BAs (F-43m), under uniaxial compression along [111], all other stress components relaxed; r2SCAN; minimum B–As distance at maximum stress among atoms that are neighbors in the unstrained crystal: 1.88 angstrom; maximum B–As bond length at peak stress (bonds as defined in the unstrained crystal): 2.08 angstrom